[DFT (LDA)] L10 NiCu in P4/mmm, tetragonal, (110) surface plane, 3.5-Å-thick slab: N(E) within ~0.2 eV of EF = 1.853 states/eV per atom, spin polarization near the Fermi level = -67.72 %, largest local spin magnetic moment μ_spin = 0.443 μB
[DFT-PBEsol] β-tin-type indium(III) antimonide, (100) surface plane, 14.5-Å-thick slab: N(E) within ~0.2 eV of EF = 0.470 states/eV per atom
[DFT-r2SCAN] trigonal In2AlP2Sb in P-3m1, trigonal, (11-20) surface plane, 5.7-Å-thick slab (remark: doubtful): N(E) within ~0.2 eV of EF = 0.355 states/eV per atom
[r2SCAN+D3(BJ)] 1T-tantalum(IV) sulfide in P-3m1, trigonal, freestanding sheet, 2-layer: N(E) within ~0.2 eV of EF = 0.518 states/eV per atom
[DFT-PBEsol] tetragonal TiAl (titanium aluminide) in P4/nmm, tetragonal: N(E) within ~0.2 eV of EF = 0.920 states/eV per atom, Fermi-surface average of vF = 2.673 10⁵ m/s
[DFT-PBEsol] monoclinic VReSi4 in C2/m, monoclinic, (100) surface plane, 19.1-Å-thick slab: N(E) within ~0.2 eV of EF = 0.373 states/eV per atom
[DFT (LDA)] FePtNi in P3m1, (11-20) surface, 6.7 Å film: N(E) within ~0.2 eV of EF = 1.055 states/eV per atom, spin polarization near the Fermi level = -48.95 %, largest local spin magnetic moment μ_spin = 3.102 μB
[DFT-PBE] D022 ZrAl3 in I4/mmm: N(E) within ~0.2 eV of EF = 0.345 states/eV per atom, Fermi-surface average of vF = 5.935 10⁵ m/s
[r2SCAN+D3(BJ)] tetragonal CuSnO2 in P4mm, tetragonal: N(E) within ~0.2 eV of EF = 0.241 states/eV per atom, Fermi-surface average of vF = 5.078 10⁵ m/s
[DFT-PBEsol] AuGa2 in Fm-3m, (111) surface, 14.1 Å film: N(E) within ~0.2 eV of EF = 0.379 states/eV per atom
[DFT-PBEsol] cubic Pd2LiBi in Fm-3m, cubic, (110) surface plane, 6.8-Å-thick slab: N(E) within ~0.2 eV of EF = 0.446 states/eV per atom
[DFT-r2SCAN] rhombohedral CuCrSe2 (copper chromium diselenide) in R3m, rhombohedral, (11-20) surface plane, 3.7-Å-thick slab: N(E) within ~0.2 eV of EF = 0.448 states/eV per atom, spin polarization near the Fermi level = 100 %, largest local spin magnetic moment μ_spin = 3.298 μB
[DFT-PBE] rhombohedral PtCu in R-3m, rhombohedral, (10-11) surface plane, 4.6-Å-thick slab: N(E) within ~0.2 eV of EF = 0.763 states/eV per atom
[r2SCAN+SOC] W3GeSi5 in Fmm2, (100) surface, 6.8 Å film: N(E) within ~0.2 eV of EF = 0.658 states/eV per atom
[DFT-PBEsol] orthorhombic Y2Mn2AlSb in Amm2, orthorhombic, (010) surface plane, 7.9-Å-thick slab: N(E) within ~0.2 eV of EF = 0.851 states/eV per atom, spin polarization near the Fermi level = -40.27 %, largest local spin magnetic moment μ_spin = 3.249 μB
[DFT-PBEsol] tetragonal LiFeAs (lithium iron arsenide) in P4/nmm, tetragonal, (100) surface plane, 7.6-Å-thick slab: N(E) within ~0.2 eV of EF = 0.707 states/eV per atom, spin polarization near the Fermi level = -31.11 %, largest local spin magnetic moment μ_spin = 2.119 μB
[DFT-PBE] tetragonal LiFeP in P4/nmm, tetragonal, (100) surface plane, 7.3-Å-thick slab (remark: doubtful): N(E) within ~0.2 eV of EF = 0.804 states/eV per atom
[DFT-r2SCAN] monoclinic TiGeSi in P2_1/c, monoclinic, (010) surface plane, 9.8-Å-thick slab: N(E) within ~0.2 eV of EF = 0.548 states/eV per atom
[DFT-PBE] bcc chromium metal, (001) surface plane, 10.0-Å-thick slab (remark: doubtful): N(E) within ~0.2 eV of EF = 1.310 states/eV per atom
[DFT (LDA)] monoclinic Ag2CuAl in Cm, monoclinic, (010) surface plane, 5.9-Å-thick slab: N(E) within ~0.2 eV of EF = 0.281 states/eV per atom
[LDA (VWN)] cubic Au (gold) in Fm-3m, cubic, (001) surface plane, 16.3-Å-thick slab: N(E) within ~0.2 eV of EF = 0.269 states/eV per atom
[DFT-PBE] tetragonal Li3In in I4/mmm, tetragonal: N(E) within ~0.2 eV of EF = 0.388 states/eV per atom, Fermi-surface average of vF = 7.851 10⁵ m/s
[DFT-PBEsol] WSiC2 in R3m: N(E) within ~0.2 eV of EF = 0.400 states/eV per atom, Fermi-surface average of vF = 3.406 10⁵ m/s
[rev-vdW-DF2] monoclinic TiTaGe2Si2 in C2, monoclinic, (100) surface plane, 4.3-Å-thick slab: N(E) within ~0.2 eV of EF = 0.487 states/eV per atom
[DFT-PBEsol] ε-Ag3Sn in Pmmn: N(E) within ~0.2 eV of EF = 0.256 states/eV per atom
[DFT-PBEsol] V2HfSi in Fm-3m, (110) surface, 8.6 Å film (remark: doubtful): N(E) within ~0.2 eV of EF = 1.149 states/eV per atom
[DFT-PBE] tetragonal V2FePd in P4/mmm, tetragonal: N(E) within ~0.2 eV of EF = 1.074 states/eV per atom, Fermi-surface average of vF = 2.519 10⁵ m/s
[PBE+D3(BJ)] rhombohedral Si2CGe in R3m, rhombohedral, (11-20) surface plane, 8.5-Å-thick slab: N(E) within ~0.2 eV of EF = 0.189 states/eV per atom
[DFT-PBE] orthorhombic nickel germanide: N(E) within ~0.2 eV of EF = 0.271 states/eV per atom
[PW91] rhombohedral CuInO2 (copper indium oxide) in R3m, rhombohedral, (11-20) surface plane, 5.1-Å-thick slab: N(E) within ~0.2 eV of EF = 0.464 states/eV per atom
[DFT-PBEsol] monoclinic Cr3S4 in C2/m, monoclinic, (001) surface plane, 10.4-Å-thick slab (remark: not the ground state): N(E) within ~0.2 eV of EF = 0.465 states/eV per atom, spin polarization near the Fermi level = 34.13 %, largest local spin magnetic moment μ_spin = 2.663 μB
[DFT-r2SCAN] tetragonal RuRhAl2 in P4/mmm, tetragonal, (110) surface plane, 6.3-Å-thick slab: N(E) within ~0.2 eV of EF = 0.668 states/eV per atom